According to G0W0@r2SCAN, monoclinic GaAlO3 (space group C2/m) has a theoretical difference between the direct and fundamental G0W0 band gaps without excitonic effects of 0.13 eV.
According to G0W0@r2SCAN, beta-lithium beryllium silicate has a theoretical difference between the direct and fundamental G0W0 band gaps without excitonic effects of 0.29 eV.